DFT results

formula & symmetry & method & ΔE_f [eV per atom] \\
\hline
tetragonal Sr₂FeMoO₆ (strontium iron molybdenum oxide) & I4/m, No. 87 & r2SCAN+U & -2.55 \\
yavapaiite-type BaGe(PO₄)₂ & - & r²SCAN & -2.56 \\
TaNb3Te8 & P-6m2 & r2SCAN+rVV10 & -0.51 \\
triclinic hafnium titanium oxide (Hf₃TiO₈) & P1̄, No. 2 & r²SCAN & -3.65 \\
rhombohedral cadmium gallium sulfide (Cd₂Ga₂S₅) & R3m, No. 160 & r2SCAN+rVV10 & -0.63 \\
orthorhombic HSiAsO₃ & Pnma, No. 62 & r2SCAN+D4 & -1.62 \\
hexagonal hafnium gallium nitride (Hf₄GaN₂) & P6₃/mmc, No. 194 & r²SCAN & -1.29 \\
Ca8Ti15SnO40 & Cm & r2SCANh & -3.33 \\
Ga7Ti8IrF48 & P-1 & r2SCAN+U & -3.21 \\
triclinic BaAg₈Cd₃Zn₁₂Ga₈S₃₂ & P1, No. 1 & r2SCANh & -0.85 \\
triclinic CaLaFeWO₆ & P1, No. 1 & r2SCAN+U+rVV10 & -2.78 \\
orthorhombic ZrGeSi & Cmcm, No. 63 & r²SCAN & -0.65 \\
tetragonal barium yttrium iron oxide (Ba₂YFe₃O₈) & P4/mmm, No. 123 & r²SCAN & -2.53 \\
orthorhombic intermetallic TiV₃ & Immm, No. 71 & r²SCAN & 0.01 \\
orthorhombic lanthanum iridium telluride (La₄IrTe₃) & Cmmm, No. 65 & r2SCAN+rVV10 & -1.56 \\
orthorhombic calcium manganese oxide (Ca₃Mn₂O₇) & Cmc2₁, No. 36 & r²SCAN & -2.74 \\